DFT results

| compound | symmetry | theory | result |
|---|---|---|---|
| Al₄O₈RaSr | Imm2 | r²SCAN | electron mass parallel to the c-axis 0.39 m0; me* along b 0.39 m0; electron effective mass along the a axis 0.42 m0 |
| Cs₂HoLuS₄ | P3̄m1 | r2SCAN+rVV10 | mn* parallel to the (001) plane 0.45 m0; electron mass parallel to the c-axis 0.55 m0 |
| Cl₅P₄S₆Ta | P1̄ | r2SCAN+rVV10 | effective mass of electrons at an angle of 19° to [110] 4.0 m0; effective mass of electrons at an angle of 20° to [11̄0] 8.2 m0; effective mass of electrons at an angle of 19° to [101̄] 16 m0 |
| Ba₂HfO₆Ti | P4mm | r²SCAN | mn* parallel to the (001) plane 0.53 m0; electron mass parallel to the c-axis 5.7 m0 |